Calculated properties

Q: What does MACE-MPA-0 (machine-learned potential) give for tetragonal AlZnAgPd (P4<sub>2</sub>/mmc, No. 131)?
A: The mean atomic volume is 15.3 Å^3/atom.

Q: What does PET-OMat-S (machine-learned potential) give for hexagonal NiZr<sub>3</sub>Hf<sub>3</sub>Sb<sub>2</sub> (P-62m, No. 189)?
A: The heat of formation is -0.56 eV per atom.